amorphous SiOₓ with x = 1.5 (modelled as Si44O66), one HF molecule by PBE0-D3(BJ) on r²SCAN+rVV10 geometries (remark: not checked against measurements; the glass is a bond-switching model) => solution energy at the lowest site (from the free gas, negative if bound, median over 5 cells) -0.48 eV